{"compound": "L11 PdPt", "space_group": "R-3m", "method": "DFT (PBE)", "average volume per atom [A^3/atom]": 15}
{"compound": "orthorhombic CoNi2Si6", "space_group": "Immm", "method": "r2SCAN meta-GGA", "longest Ni bond length in the first coordination shell [Å]": 2.327}
{"compound": "cubic In3La", "space_group": "Pm-3m", "method": "DFT (PBEsol)", "B_0 [GPa]": 59}
{"compound": "berlinite (AlO4P)", "space_group": "P3121", "system": "fixed GaPO4 cell", "method": "WC", "calculated band gap E_g [eV]": 5.8, "observed": "unstrained AlO4P (phase not stated): optical gap 8.1 eV"}